Within r2SCAN, Rh2O3(II)-type gallium oxide is found to have a density of 6.63 g/cc, an energy above the convex hull of competing phases of 77 meV atom⁻¹ and a cohesive energy per atom of 4.85 eV atom⁻¹. Experimentally, Ga2O3 (corundum, R-3c) has a density of 6.44 g/cm³ (calculated from unit cell). Experimentally, Ga2O3 (β, monoclinic, C2/m) has a cohesive energy of 4.9031 eV per atom (0 K).
Within r2SCAN+rVV10, orthorhombic Li$_{2}$CuAlAs$_{2}$ (lithium copper aluminum arsenide) (Ibam) is found to have a static relative permittivity of 22.7.
monoclinic GeIr$_{2}$Se$_{2}$S (P2$_{1}$) was studied in r2SCAN+rVV10, where its formation energy per atom equals -0.45 eV atom⁻¹.
Within r2SCAN, LiZnI5 (Cm) is found to have an atomic volume of 43.7 A^3/atom.
trigonal LiCdScF$_{6}$ (lithium cadmium scandium fluoride) (P$\bar{3}$1c) (temperature: 300) was studied in Boltzmann equation in PET-MAD, on a structure that the potential relaxed and DFT didn't, where its coherence fraction κ$_{C}$/κ$_{L}$ at 300 K (MLIP, BTE) equals 24 %, its 4ph share of the total scattering rate of heat-carrying phonons at 300 K (phonon BTE with an ML potential) equals 10 % and its thermal-conductivity-weighted median phonon mean free path at 300 K from the BTE with a machine-learning interatomic potential equals 8.3 nm.
Within r2SCAN+rVV10, monoclinic Sc$_{4}$OSe$_{5}$ (C2/m) is found to have a net magnetization of 0.00 Bohr magnetons per atom.
rhombohedral cesium metaborate (R$\bar{3}$c) was studied in r2SCAN+rVV10, where its net magnetization equals 0.00 Bohr magnetons per atom.
Within PBEsol, trigonal Cu$_{3}$Zr$_{5}$Te$_{12}$ (copper zirconium telluride) (P$\bar{3}$m1) is found to have a calculated E$_{gap}$ of 0.00 eV.
trigonal K$_{2}$Sn$_{2}$Ge$_{2}$O$_{7}$ (P$\bar{3}$m1) was studied in r2SCAN, where its atomic volume equals 17.0 A^3/atom.
Within r2SCAN, tetragonal intermetallic HoMgSn (I4/mmm) is found to have a formation energy per atom of -0.65 eV atom⁻¹.
rhombohedral Bi$_{2}$GeTe$_{4}$ (R3m) was studied in r2SCAN+rVV10, where its net magnetization equals 0.00 Bohr magnetons per atom.
Within rev-vdW-DF2, monoclinic SiHCl (P2$_{1}$/m) is found to have a formation energy per atom of -0.51 eV atom⁻¹.
Within PBEsol, of the electrons alone, tetragonal HZO (P$\bar{4}$m2) is found to have an optical index n of 2.320 and a birefringence δ of 0.121.
Within LDA against the same structure, LaIrP (I41md) (compare: structure) is found to have a ΔE (LDA) relative to the lower-lying structure reported for this attempt of 24 meV atom⁻¹.
Within r2SCAN+rVV10, Tl2BiGaTe4 (I-42m) is found to have an atomic volume of 32.9 A^3/atom.
Within r2SCAN, tetragonal intermetallic Yb$_{2}$CdPb (P4/mmm) is found to have an atomic volume of 27.3 A^3/atom.